Computed values

tungsten telluride, two-dimensional crystal by LAK (remark: without LO-TO splitting) → highest zone-center phonon 245 cm-1
Ag-Co compound AgCo₂ (P-3m1) by PET-OMat-S (machine-learned potential) (remark: without LO-TO splitting) → highest zone-center phonon 278 cm-1
lithium nitride (P6/mmm), +1% (0001) biaxial strain, out-of-plane dimension fixed by DFT-PBEsol (remark: without LO-TO splitting) → highest zone-center phonon 688 cm-1
stannous oxide, two-dimensional crystal, under an in-plane biaxial strain of -0.8% by MACE-MPA-0 (machine-learned potential) (remark: without LO-TO splitting) → highest zone-center phonon 409 cm-1
KInS2 (R-3m), -0.75% biaxial strain in the (0001) plane by DFT-PBEsol (remark: without LO-TO splitting) → highest zone-center phonon 285 cm-1
tungsten palladium germanide WPdGe (P-62m) by MACE-MPA-0 (machine-learned potential) (remark: without LO-TO splitting) → highest zone-center phonon 262 cm-1
KNa2SbCl6 (P4/m) by PET-MAD-S 1.6 (machine-learned potential) (remark: without LO-TO splitting) → highest zone-center phonon 356 cm-1
scandium gallium nitride ScGaN₂ (R-3m), +1% equibiaxial strain in (0001) by DFT-PBE (remark: without LO-TO splitting) → highest zone-center phonon 607 cm-1